Simulation summary

Formula; System; Theory; Remark; Ga 2p core-level binding energy shift relative to the Ga average in the defect-free film [eV]
non-crystalline In–Ga–Zn oxide with [In]:[Ga]:[Zn] = 3:1:1; "Ga atom (neighbours O at 1.82, 1.82 and 1.91 Å; H at 1.56 Å; nearest metal In at 3.01 Å; 1.56 Å from the defect) at an O vacancy holding one H (charge +1; as H on metal; the missing O was bonded to 2 In, 1 Ga and 1 Zn; nearest metals Ga at 1.7 Å, In at 2.2 Å, In at 2.3 Å, Zn at 2.7 Å and Ga at 3.2 Å)"; LAK ΔSCF on r2SCAN geometries; "not checked against measurements; a learned potential made the glass; includes a lasting rearrangement of the glass; without the cell's charged background, about 0.2 eV higher per unit of positive charge"; 0.26